First-principles data

When intermetallic TaW2Mo (Immm) (P = 8 GPa) is calculated with HSE, the atomic volume is 15.7 Å³ per atom. We ran r2SCAN+D4 on Mg2CaP2O8 (P-3) and found that its atomic volume is 13.3 Å³ per atom.